Computed values

compound  system  functional  remark  result
parallel-stacked MgCl₂ (top)/SnS₂ (bottom) bilayer in the AbC AbC configuration  sites lettered from the bottom, anions in capitals, strained to a common lattice  optB86b-vdW  not checked against measurements  vertical separation between the closest atomic planes of neighboring layers 3.088 Å; electrostatic potential of the top vacuum region relative to the bottom one 118.5 mV; in-plane rigid-layer mode frequency 19.2 cm⁻¹; interlayer breathing mode of rigid layers 38.1 cm⁻¹
CO₂ adsorbate on the (110) face of fluorinated rutile SnO₂, 4.7 terminal F/nm² and 4.7 bridging F/nm²  coverage 0.78 per nm², intact  ωB97M-V//r²SCAN+rVV10  not checked against measurements; depends on the slab's thickness  adsorption energy E_ads (negative = exothermic) -0.33 eV